a single Mo adatom at an A step (with a square microfacet) of Au(111) by transition-state theory on RPBE with r2SCAN+rVV10's prefactor (remark: the same calculation in r2SCAN+rVV10 missed its lab check on barriers; the adatom is metastable, as it's lower once it enters or rearranges the surface; the prefactor is assumed, and may be tenfold off; only a scale, as the barrier is under 3 kT) -> rate per path of descending the step by exchange (25 °C) 1.3e+12 s⁻¹, rate per path of descending the step by exchange (100 °C) 1.3e+12 s⁻¹, rate per path of descending the step by exchange (250 °C) 1.3e+12 s⁻¹, rate per path of descending the step by exchange (400 °C) 1.3e+12 s⁻¹
single Au adatom at a triangular-microfacet step edge (B step) on the (0001) face of Zr by transition-state theory on PBEsol (remark: the same calculation in r2SCAN+rVV10 missed its lab check on barriers; the prefactor is assumed, and may be tenfold off) -> rate per path of descending the step by exchange (25 °C) 3.7e+06 s⁻¹, rate per path of descending the step by exchange (100 °C) 4.8e+07 s⁻¹, rate per path of descending the step by exchange (250 °C) 9e+08 s⁻¹, rate per path of descending the step by exchange (400 °C) 4.6e+09 s⁻¹
single Zn adatom at a close-packed step of Ta(110) by transition-state theory on PBEsol (remark: the same calculation in r2SCAN+rVV10 missed its lab check on barriers; the prefactor is assumed, and may be tenfold off) -> rate per path of descending the step by exchange (25 °C) 0.0013 s⁻¹, rate per path of descending the step by exchange (100 °C) 1.3 s⁻¹, rate per path of descending the step by exchange (250 °C) 3700 s⁻¹, rate per path of descending the step by exchange (400 °C) 300000 s⁻¹
a single Fe adatom at a close-packed step of Ni(100) by transition-state theory on RPBE (remark: the same calculation in r2SCAN+rVV10 missed its lab check on barriers; the prefactor is assumed, and may be tenfold off) -> rate per path of descending the step by exchange (25 °C) 3.3 s⁻¹, rate per path of descending the step by exchange (100 °C) 860 s⁻¹, rate per path of descending the step by exchange (250 °C) 490000 s⁻¹, rate per path of descending the step by exchange (400 °C) 1.7e+07 s⁻¹
single Ti adatom at a triangular-microfacet step edge (B step) on the (111) face of Rh by transition-state theory on RPBE with PBEsol's prefactor (remark: the same calculation in r2SCAN+rVV10 missed its lab check on barriers; the prefactor is assumed, and may be tenfold off) -> rate per path of descending the step by exchange (25 °C) 9.6e+08 s⁻¹, rate per path of descending the step by exchange (100 °C) 4.8e+09 s⁻¹, rate per path of descending the step by exchange (250 °C) 3e+10 s⁻¹, rate per path of descending the step by exchange (400 °C) 8.4e+10 s⁻¹
single Mn adatom at a close-packed step of V(110) by transition-state theory on PBEsol (remark: the same calculation in r2SCAN+rVV10 missed its lab check on barriers; functionals disagree on its spin; the prefactor is assumed, and may be tenfold off) -> rate per path of descending the step by exchange (25 °C) 1.8e+09 s⁻¹, rate per path of descending the step by exchange (100 °C) 7.6e+09 s⁻¹, rate per path of descending the step by exchange (250 °C) 3.9e+10 s⁻¹, rate per path of descending the step by exchange (400 °C) 9.5e+10 s⁻¹
single Al adatom at a triangular-microfacet step edge (B step) on the (0001) face of Zn by transition-state theory on r2SCAN+rVV10 (remark: this method missed its lab check on barriers; the adatom is metastable, as it's lower once it enters or rearranges the surface; the prefactor is assumed, and may be tenfold off; only a scale, as the barrier is under 3 kT) -> rate per path of descending the step by exchange (25 °C) 3.9e+12 s⁻¹, rate per path of descending the step by exchange (100 °C) 3.9e+12 s⁻¹, rate per path of descending the step by exchange (250 °C) 3.9e+12 s⁻¹, rate per path of descending the step by exchange (400 °C) 3.9e+12 s⁻¹
single Mg adatom at a close-packed step of Cu(100) by transition-state theory on r2SCAN+rVV10 (remark: this method missed its lab check on barriers; the prefactor is assumed, and may be tenfold off) -> rate per path of descending the step by exchange (25 °C) 73 s⁻¹, rate per path of descending the step by exchange (100 °C) 11000 s⁻¹, rate per path of descending the step by exchange (250 °C) 3.1e+06 s⁻¹, rate per path of descending the step by exchange (400 °C) 7.2e+07 s⁻¹
single Ti adatom at a triangular-microfacet step edge (B step) on the (111) face of Ag by transition-state theory on r2SCAN+rVV10 (remark: this method missed its lab check on barriers; the adatom is metastable, as it's lower once it enters or rearranges the surface; the prefactor is assumed, and may be tenfold off; only a scale, as the barrier is under 3 kT) -> rate per path of descending the step by exchange (25 °C) 1.6e+11 s⁻¹, rate per path of descending the step by exchange (100 °C) 2.5e+11 s⁻¹, rate per path of descending the step by exchange (250 °C) 4.3e+11 s⁻¹, rate per path of descending the step by exchange (400 °C) 5.8e+11 s⁻¹
single Fe adatom at a close-packed step of Ir(100) by transition-state theory on PBEsol with r2SCAN+rVV10's prefactor (remark: the same calculation in r2SCAN+rVV10 missed its lab check on barriers; the prefactor is assumed, and may be tenfold off) -> rate per path of descending the step by exchange (25 °C) 2.7e-16 s⁻¹, rate per path of descending the step by exchange (100 °C) 1.3e-10 s⁻¹, rate per path of descending the step by exchange (250 °C) 0.00036 s⁻¹, rate per path of descending the step by exchange (400 °C) 1.4 s⁻¹
Zr monomer at an A step (square microfacet) on Al(111) by transition-state theory on PBEsol with r2SCAN+rVV10's prefactor (remark: the same calculation in r2SCAN+rVV10 missed its lab check on barriers; the adatom is metastable, as it's lower once it enters or rearranges the surface; the prefactor is assumed, and may be tenfold off) -> rate per path of descending the step by exchange (25 °C) 1.6e+09 s⁻¹, rate per path of descending the step by exchange (100 °C) 6.8e+09 s⁻¹, rate per path of descending the step by exchange (250 °C) 3.5e+10 s⁻¹, rate per path of descending the step by exchange (400 °C) 8.6e+10 s⁻¹
single Ir adatom at a triangular-microfacet step edge (B step) on the (0001) face of Re by transition-state theory on RPBE with r2SCAN+rVV10's prefactor (remark: the same calculation in r2SCAN+rVV10 missed its lab check on barriers; the prefactor is assumed, and may be tenfold off) -> rate per path of descending the step by exchange (25 °C) 770 s⁻¹, rate per path of descending the step by exchange (100 °C) 63000 s⁻¹, rate per path of descending the step by exchange (250 °C) 9.8e+06 s⁻¹, rate per path of descending the step by exchange (400 °C) 1.6e+08 s⁻¹
a single Zr adatom at a B step (with a triangular microfacet) of Hf(0001) by transition-state theory on PBEsol (remark: the same calculation in r2SCAN+rVV10 missed its lab check on barriers; the prefactor is assumed, and may be tenfold off; only a scale, as the barrier is under 3 kT) -> rate per path of descending the step by exchange (250 °C) 9.8e+10 s⁻¹, rate per path of descending the step by exchange (400 °C) 1.8e+11 s⁻¹
Ir monomer at an A step (square microfacet) on Pt(111) by transition-state theory on RPBE with PBEsol's prefactor (remark: the same calculation in r2SCAN+rVV10 missed its lab check on barriers; functionals disagree on its spin; the prefactor is assumed, and may be tenfold off; only a scale, as the barrier is under 3 kT) -> rate per path of descending the step by exchange (250 °C) 2.9e+11 s⁻¹, rate per path of descending the step by exchange (400 °C) 5e+11 s⁻¹